First-principles data

Mn3IrTe8 (space group R-3m, No. 166)
functional: r2SCAN+rVV10
atomic volume: 27 Å^3/atom

Cs4Ag6S5 (space group P31m)
functional: r2SCAN+rVV10
effective mass of electrons in the (001) plane: 1.1 mₑ
electron effective mass along the c axis: 0.76 mₑ